| crystal | case | method | remark | fraction of holes in layer 3 from the bottom at p = 1×10¹³ cm⁻² | fraction of holes in layer 4 from the bottom at p = 1×10¹³ cm⁻² | fraction of holes in layer 1 from the bottom at p = 0.3×10¹³ cm⁻² | fraction of holes in layer 2 from the bottom at p = 0.3×10¹³ cm⁻² | fraction of holes in layer 3 from the bottom at p = 0.3×10¹³ cm⁻² | fraction of holes in layer 4 from the bottom at p = 0.3×10¹³ cm⁻² |
|---|---|---|---|---|---|---|---|---|---|
| a 4-layer stack of BN in Ab Bc Ca Ab stacking | sites lettered from the bottom, anions in capitals, doped by two symmetric gates, carriers at 300 K, atoms held fixed | LDA | not checked against measurements | 0.03 | 0.01 | 0.90 | 0.10 | 0.01 | 0.00 |